According to HSE06-D3(BJ)//r2SCAN+rVV10 with a CCSD(T) cluster correction, the etch step (*Si)(*SiF)SiF2 + H2O(g) → (*Si)SiF2(OH) + *SiHF (H2O breaking the Si-Si chain bond; once the site has reacted with 1 F2) on fluorine-terminated silicon (110) with one Si-F bond per top-layer atom (1.25 nm² cell) (remark: not checked against measurements) has an initial-state adsorption energy E_ad (negative for binding) of -0.39 eV and an energy of reaction (infinitely separated reactants to product) of -0.86 eV.

According to RPBE//r2SCAN+rVV10, the reaction GeH3SiH3(g) + H* → SiH3* + GeH4(g) (exchange with a surface group; the two bonds swap partners) at a surface Ge atom on H-passivated Ge(110) (1.36 nm² cell) (remark: not checked against measurements) has a pre-reaction adsorption energy, negative when bound of 0.15 eV, a net reaction energy including product desorption, from separated reactants to separated products of 0.06 eV, an energy change from separated reactants to products still adsorbed on the surface of 0.15 eV and an energy cost of desorbing the gaseous product from the surface of -0.09 eV.

According to RPBE//r2SCAN+rVV10, the ligand transfer F* + Ga(CH3)3 → CH3* + GaF(CH3)2, which hands CH3 to a top Hf atom (originally bonded to 6 F) on HfF4 (amorphous) (1.39 nm² cell) (remark: not checked against measurements; one site of one small amorphous model) has a binding energy of the reactant on the surface before reaction (negative if bound) of 0.21 eV, a reaction energy ΔE = E(separated products) − E(separated reactants) of 0.84 eV, a reaction energy with products still adsorbed, relative to the separated reactants of 0.17 eV and a desorption energy of the gaseous reaction product of 0.68 eV.

According to RPBE//r2SCAN+rVV10, the reaction O-H* + Ta(NMe2)5 → O-Ta(NMe2)4* + HNMe2 (first ligand exchange) on hexagonal wurtzite ZnO(0001) surface hydroxylated with 5.6 bridge-bonded OH per nm² (1.08 nm² cell) (remark: not checked against measurements; the polar slab has an unscreened field) has a pre-reaction adsorption energy, negative when bound of 1.13 eV, a net reaction energy including product desorption, from separated reactants to separated products of 0.62 eV, an energy of reaction from isolated reactants to isolated products, at the best site identified of -0.62 eV, an energy change from separated reactants to products still adsorbed on the surface of 1.17 eV and an energy cost of desorbing the gaseous product from the surface of -0.56 eV.

According to RPBE//r2SCAN+rVV10, the reaction O-Al(iBu)2* + NH3 → O-Al(iBu)(NH2)* + isobutane (co-reactant's ligand exchange; following O-H* + Al(iBu)3 → O-Al(iBu)2* + isobutane; the grafted Al is bonded to one O and one OH of the surface) on α-cristobalite SiO2(101) surface with 4.9 single silanol groups/nm² (1.63 nm² cell) (remark: not checked against measurements; includes a rearrangement of the surface) has a reactant E_ad (negative for exothermic adsorption) of -0.72 eV.

At the HSE06-D3(BJ)//r2SCAN+rVV10 level, the reaction MeOH → OMe* + H* (dissociative adsorption) on bare rutile TiO2(110) (1.15 nm² cell) (remark: not checked against measurements; sensitive to the slab's thickness) shows a pre-reaction adsorption energy, negative when bound of -1.32 eV and an E_rxn (product vs. separated reactants) of -1.53 eV.

According to rev-vdW-DF2//r2SCAN+rVV10, the etch step (*N)3Si(NH2) + HF(g) → (*N)2SiF(NH2) + *NH (HF breaking the Si-N back bond, with a neighbouring group of the surface as the proton's relay) on amorphous Si3N4 surface terminated with 4.3 NH2 and 4.3 NH per nm² (at the Si that starts bonded to N at 1.72, N at 1.75, N at 1.77 and N at 1.77 Å, whose 1.77 Å bond breaks, 1.16 nm² cell) (remark: not checked against measurements; one patch of a glass that a learned potential made; one site of one small amorphous model; the surface is metastable, as it has a lower form) has an initial-state adsorption energy E_ad (negative for binding) of -0.97 eV and an E(product) − E(separated reactants) at the best site found of -1.09 eV.

According to HSE06-D3(BJ)//r2SCAN+rVV10 with a ωB97M-V cluster correction, the etch step Cl2(g) → Cl (held as an anion, near the surface but with no covalent bond to it) + Cl (on the site's own Ge and its neighbour Si), with the surface's Ge-Si (the named bond) parted (the first reaction of Cl2 near the Ge-Si dimer bond of (*Si)2(*SiCl)GeCl) on Si0.5Ge0.5(100)-(2×1), with one Cl on each dimer atom (near the site: one Si atom starts bonded to Cl at 2.04, Ge at 2.38, Ge at 2.39, Ge at 2.46 Å, 1.22 nm² cell) (remark: not checked against measurements; one random arrangement of the alloy) has a binding energy of the reactant on the surface before reaction (negative if bound) of -0.18 eV and a product energy with respect to the separated reactants of 0.23 eV.

At the RPBE//r2SCAN+rVV10 level, the reaction TaCl5 → TaCl4* + Cl* (dissociative adsorption) on bare Ta(110) (1.23 nm² cell) (remark: not checked against measurements) shows a pre-reaction adsorption energy, negative when bound of -2.51 eV and an E(product, best site found) − E(separated reactants) of -3.34 eV.

At the rev-vdW-DF2//r2SCAN+rVV10 level, the reaction AsH3(g) → AsH2* + H* (dissociative adsorption) at two atoms of one trimer (bare As and bare As) on clean InAs(111)B-2×2 (1.92 nm² cell) (remark: not checked against measurements) shows a pre-reaction adsorption energy, negative when bound of -0.24 eV.

At the RPBE//r2SCAN+rVV10 level, the reaction Si2H6(g) → SiH3* + SiH3* (dissociative adsorption; SiH3 goes to the In adatom and SiH3 to the In rest atom) at an adatom and the nearest rest atom (bare In and bare In) on clean InN(0001) surface with indium adatoms in a (2×2) arrangement (1.30 nm² cell) (remark: not checked against measurements; its electronic state is in doubt; the surface has already gained unpaired spins) shows a pre-reaction adsorption energy, negative when bound of 0.12 eV.

According to rev-vdW-DF2//r2SCAN+rVV10, the reaction H2(g) + Cl* → H* + HCl(g) (exchange with a surface group; the molecule's H atom bonds to the surface group's Cl atom, and the rest of the molecule stays on the surface) at a surface In atom on otherwise clean InP(110) (a neighbouring P bears H, 1.47 nm² cell) (remark: not checked against measurements; that state lies past the path's highest saddle) has a pre-reaction adsorption energy, negative when bound of -0.10 eV.

At the ωB97M-V//r2SCAN+rVV10 level, the reaction H2S → SH* + H* (dissociative adsorption) on clean GaAs(110) (1.35 nm² cell) (remark: not checked against measurements) shows a pre-reaction adsorption energy, negative when bound of -0.76 eV and an E_rxn (product vs. separated reactants) of -0.94 eV.

According to r2SCAN+rVV10, the ligand transfer F* + B(CH3)3 → CH3* + BF(CH3)2, which hands CH3 to a top Al atom (originally bonded to 2 O and 2 F) on amorphous Al2O3 with 7.2×10¹⁴ F atoms/cm² (1.11 nm² cell) (remark: not checked against measurements; one patch of a glass that a learned potential made; the surface is metastable, as it has a lower form) has a binding energy of the reactant on the surface before reaction (negative if bound) of -0.48 eV, a reaction energy ΔE = E(separated products) − E(separated reactants) of 0.26 eV, a reaction energy with products still adsorbed, relative to the separated reactants of -0.01 eV and a desorption energy of the gaseous reaction product of 0.27 eV.

According to HSE06-D3(BJ)//r2SCAN+rVV10, the reaction Si2H6(g) → SiH3* + SiH3* (dissociative adsorption) at the two atoms of one dimer (bare Ge and bare Ge) on Ge0.875Sn0.125(001)-(2×1) with H background coverage around the reaction site, fully strained to Ge (−1.9%) (2.56 nm² cell) (remark: not checked against measurements; one random arrangement of the alloy) has a pre-reaction adsorption energy, negative when bound of -0.61 eV and an E_rxn (product vs. separated reactants) of -2.21 eV.

According to HSE06-D3(BJ)//r2SCAN+rVV10 with a CCSD(T) cluster correction, the etch step (*C)2(*CF)CF + F(g) → (*C)(*CF)CF2 + *C• (F• breaking the C-C back bond) on F-terminated diamond(100)-(2×1) with one F per dimer atom (1.01 nm² cell) (remark: not checked against measurements) has a binding energy of the reactant on the surface before reaction (negative if bound) of -0.01 eV and a product energy with respect to the separated reactants of 2.10 eV.